First-principles data

At the TM level, the Ir-Cu-Ni compound Ir4CuNi3 (space group Amm2) shows a mean density of states in a window of roughly ±0.4 eV centred on E_F of 1.296 states/eV per atom.

According to rVV10, V3ReS6Se2 (space group Imm2) has a mean density of states in a window of roughly ±0.4 eV centred on E_F of 0.268 states/eV per atom, a spin polarization near E_F of -22.96 % and a highest spin moment of any atom of 0.798 μ_B.

According to r2SCAN+rVV10, the Co-Ni-Ta-V compound Co6NiTa2V2 (space group P3m1) (-3% (0001) biaxial strain) has a mean density of states in a window of roughly ±0.4 eV centred on E_F of 0.762 states/eV per atom, an energy difference ΔE with respect to the unstrained lattice of 36.03 meV/atom and an avg. in-plane stress (+ = tension) of -16.25 GPa.

At the DFT (PBEsol) level, SmPtGe (samarium platinum germanide) (space group Cmcm) shows a mean density of states in a window of roughly ±0.4 eV centred on E_F of 2.760 states/eV per atom and a highest spin moment of any atom of 5.511 μ_B.

According to OFR2, G-phase MnAl12 (10 GPa) has a mean density of states in a window of roughly ±0.4 eV centred on E_F of 0.254 states/eV per atom.

At the DFT (LDA) level, Ag2BiF8 (silver bismuth fluoride) (space group C2/m) shows a mean density of states in a window of roughly ±0.4 eV centred on E_F of 0.381 states/eV per atom.

According to DFT (LDA), the Mn-Fe-Pt-Ni compound MnFePtNi (space group Pmmm) (1.5 GPa) has a mean density of states in a window of roughly ±0.4 eV centred on E_F of 1.090 states/eV per atom and a highest spin moment of any atom of 2.858 μ_B.

At the hybrid DFT (HSE06) level, Nb6Pd7 (space group R-3m) shows a mean density of states in a window of roughly ±0.4 eV centred on E_F of 0.841 states/eV per atom.

According to DFT (PBEsol), WOs3P6Sb2 (space group Cm) has a mean density of states in a window of roughly ±0.4 eV centred on E_F of 0.345 states/eV per atom.

According to TASK, Ta4Te7S (space group Pm) (+3% (001) biaxial strain) has a mean density of states in a window of roughly ±0.4 eV centred on E_F of 0.463 states/eV per atom.

At the optB88-vdW level, Ti4ZrSe10 (space group P-3m1) shows a mean density of states in a window of roughly ±0.4 eV centred on E_F of 0.365 states/eV per atom.

According to SG4, Sr4In4AsP3 (space group Pm) has a mean density of states in a window of roughly ±0.4 eV centred on E_F of 0.223 states/eV per atom.

At the AM05 level, BaSrMg5Au5 (space group Pmmm) shows a mean density of states in a window of roughly ±0.4 eV centred on E_F of 0.447 states/eV per atom.

At the r2SCAN-L level, the Ru-Cu-Pt-Al compound Ru4CuPt3Al8 (space group I4/mmm) shows a mean density of states in a window of roughly ±0.4 eV centred on E_F of 0.277 states/eV per atom.

According to hybrid DFT (HSE06), Hf4NbS8Te2 (space group P3m1) (+2% uniaxial strain along [11-20], other dimensions held) has a mean density of states in a window of roughly ±0.4 eV centred on E_F of 0.249 states/eV per atom.

At the TM level, Cu2Sn2Te3 (copper tin telluride) (space group P21/c) shows a mean density of states in a window of roughly ±0.4 eV centred on E_F of 0.274 states/eV per atom.

At the DFT (r2SCAN) level, Co4Ag3In3Sn2 (space group R3m) (remark: not the ground state; doubtful: the cell isn't fully relaxed) shows a mean density of states in a window of roughly ±0.4 eV centred on E_F of 0.653 states/eV per atom, a spin polarization near E_F of -21.03 % and a highest spin moment of any atom of 1.919 μ_B.

According to WC, the Fe-Au compound Fe8Au (space group Immm) (ISPIN = 1) (remark: doubtful: the cells may differ in a second way, such as a distortion that only some of them made, so their differences needn't come from the stated change) has a mean density of states in a window of roughly ±0.4 eV centred on E_F of 1.530 states/eV per atom.

According to DFT (PBEsol), the Co-Pd compound CoPd2 (space group Pnma) has a mean density of states in a window of roughly ±0.4 eV centred on E_F of 1.169 states/eV per atom, a spin polarization near E_F of -61.78 % and a highest spin moment of any atom of 1.983 μ_B.

According to DFT (PBEsol), the Ru-In-Sn compound Ru6In5Sn (space group Cmmm) has a mean density of states in a window of roughly ±0.4 eV centred on E_F of 0.975 states/eV per atom.

At the r2SCAN+SOC level, Au4In3Sn3Sb2 (gold indium tin antimonide) (space group R3m) ((0001) plane strained biaxially by +1%, remaining dimensions unchanged) shows a mean density of states in a window of roughly ±0.4 eV centred on E_F of 0.414 states/eV per atom.

At the DFT (PBEsol) level, Ti3C2Si MAX phase (+1.5% [11-20]/[0001] shear strain) shows a mean density of states in a window of roughly ±0.4 eV centred on E_F of 0.302 states/eV per atom, an energy difference ΔE with respect to the unstrained lattice of 1.305 meV/atom and a shear stress τ of 2.422 GPa.

At the AM05 level, Zr3Ni4Ge4 (zirconium nickel germanide) (space group Immm) shows a mean density of states in a window of roughly ±0.4 eV centred on E_F of 0.445 states/eV per atom.

According to DFT (r2SCAN), NbRu4Al3 (space group I41/amd) has a mean density of states in a window of roughly ±0.4 eV centred on E_F of 0.525 states/eV per atom and a relative energy E_rel (reference: P4/mmm ordering) of 4.831 meV/atom.

According to revTPSS, Sc2AsSb (space group P4/mmm) has a mean density of states in a window of roughly ±0.4 eV centred on E_F of 0.164 states/eV per atom.

At the rVV10 level, AlGa3Sn4Te4 (aluminum gallium tin telluride) (space group Pm) shows a mean density of states in a window of roughly ±0.4 eV centred on E_F of 0.173 states/eV per atom.

At the DFT (PBEsol) level, the Au-Cu compound Au3Cu (space group P21/m) shows a mean density of states in a window of roughly ±0.4 eV centred on E_F of 0.289 states/eV per atom and a ΔE (vs. Pmmn phase) of -5.87 meV/atom.

According to rVV10, Zr5Se6Te4 (space group P-3m1) (-0.5% (0001) biaxial strain) has a mean density of states in a window of roughly ±0.4 eV centred on E_F of 0.297 states/eV per atom, an energy difference ΔE with respect to the unstrained lattice of 0.418 meV/atom and an avg. in-plane stress (+ = tension) of -0.526 GPa.

At the HSE12s level, W3Hf2Ta3C8 (space group P2/m) shows a mean density of states in a window of roughly ±0.4 eV centred on E_F of 0.248 states/eV per atom.

At the DFT (PBEsol) level, the Ta-Ag-Ni compound Ta2Ag9Ni (space group P4/mmm) shows a mean density of states in a window of roughly ±0.4 eV centred on E_F of 1.086 states/eV per atom, a spin polarization near E_F of 2.24 % and a highest spin moment of any atom of 0.742 μ_B.

According to DFT (LDA), Y6Al3O2 (yttrium aluminum oxide) (space group I4/mmm) has a mean density of states in a window of roughly ±0.4 eV centred on E_F of 0.609 states/eV per atom.

According to HISS, the Fe-Al-Pt compound Fe9Al2Pt (space group P-3m1) has a mean density of states in a window of roughly ±0.4 eV centred on E_F of 0.342 states/eV per atom, a spin polarization near E_F of -28.48 % and a highest spin moment of any atom of 3.258 μ_B.